DFT results

According to PET-OMat-S (machine-learned potential), Rh2PdZn3 (#123) has a V/N of 14.0 Å³/atom.

At the r2SCAN level, CaZnSn (#216) shows a N(E) within ~0.2 eV of E_F of 0.107 states/eV per atom, a polarization-averaged intraband plasma energy of 1.821 eV and a ρ_0λ averaged over transport directions of 81.53 10⁻¹⁶ Ω m².

At the HSE06 level, Ta2NbV3Mn6 (#65) (+2% biaxial strain in the (010) plane) shows a calculated bandgap energy of 0.00 eV.

At the PET-OMAD-S (machine-learned potential) level, Ge9C (#160) shows a lowest zone-center optical phonon frequency (negative if imaginary) of 43.65 cm^-1.

At the r2SCAN level, Pt7Ni2 (#162) (+2.4% biaxial strain in the (11-20) plane) shows a N(E) within ~0.2 eV of E_F of 0.881 states/eV per atom, a spin polarisation in the vicinity of the Fermi level of -25.92 %, a largest local spin magnetic moment μ_spin of 1.249 μB, a strain energy per atom of 18.26 meV atom⁻¹ and an avg. in-plane stress (+ = tension) of 7.991 GPa.

According to HSE06, CuIn3Sb2S2 (P-4m2) has a lowest zone-center optical phonon frequency (negative if imaginary) of 35.01 cm^-1.

At the rVV10 level, ordered Zr0.5Ti0.5Te2 (#12) (at 3 GPa) shows a N(E) within ~0.2 eV of E_F of 0.405 states/eV per atom.

At the HSE06 level, ZrS (#129) shows a N(E) within ~0.2 eV of E_F of 0.546 states/eV per atom.